YZnInTe3 (Pnma) / r2SCAN+rVV10 / average Bader volume per Y atom 16.2 Å^3 / average Bader volume per Zn atom 16.0 Å^3 / average Bader volume per In atom 29.0 Å^3 / average Bader volume per Te atom 41.3 Å^3
AuCr4S8 (F-43m) / r²SCAN / average Bader volume per Au atom 22.7 Å^3 / average Bader volume per Cr atom 9.4 Å^3 / average Bader volume per S atom 22.8 Å^3